{"formula": "Nb3W", "sg": "No. 225", "xc": "r2SCAN meta-GGA", "ρ(300 K) [micro-ohm cm]": 11.2}
{"formula": "CuIrVW", "sg": "No. 47", "xc": "GGA-PBEsol", "ρ(300 K) [micro-ohm cm]": 16.2}
{"formula": "AgSn2", "sg": "No. 140", "xc": "GGA-PBEsol", "ρ(300 K) [micro-ohm cm]": 18.5}
{"formula": "Ga3Pd2Sr", "sg": "No. 191", "xc": "r2SCAN meta-GGA", "ρ(300 K) [micro-ohm cm]": 27.4}
{"formula": "CaGaSiZn2", "sg": "No. 119", "xc": "r2SCAN meta-GGA", "ρ(300 K) [micro-ohm cm]": 15.7}
{"formula": "CuSiY", "sg": "No. 129", "xc": "GGA-PBEsol", "ρ(300 K) [micro-ohm cm]": 34.0}
{"formula": "BaCu", "sg": "No. 166", "xc": "GGA-PBEsol", "ρ(300 K) [micro-ohm cm]": 25.6}
{"formula": "Al2Au2BaMg", "sg": "No. 164", "xc": "r2SCAN meta-GGA", "ρ(300 K) [micro-ohm cm]": 14.1}
{"formula": "CuSnSr", "sg": "No. 194", "xc": "GGA-PBEsol", "ρ(300 K) [micro-ohm cm]": 45.8}
{"formula": "AuPt2", "sg": "No. 139", "xc": "r2SCAN meta-GGA", "ρ(300 K) [micro-ohm cm]": 12.7}
{"formula": "AlNbRu2", "sg": "No. 225", "xc": "GGA-PBEsol", "remark": "doubtful", "ρ(300 K) [micro-ohm cm]": 27.8}
{"formula": "B4TiV", "sg": "No. 71", "xc": "r2SCAN meta-GGA", "ρ(300 K) [micro-ohm cm]": 7.5}
{"formula": "TiRu3RhAl3", "sg": "Amm2", "xc": "GGA-PBEsol", "ρ(300 K) [micro-ohm cm]": 10.1}
{"formula": "Si2TaTi3", "sg": "No. 65", "xc": "GGA-PBEsol", "ρ(300 K) [micro-ohm cm]": 49.5}
{"formula": "Al2Ca2In", "sg": "No. 71", "case": "keeping the Ca2Zn2In lattice", "xc": "GGA-PBEsol", "ρ(300 K) [micro-ohm cm]": 27.3}
{"formula": "LaCuGaAl2", "sg": "Imm2", "case": "on the lattice of LaPdGaAl2", "xc": "GGA-PBEsol", "ρ(300 K) [micro-ohm cm]": 17.6}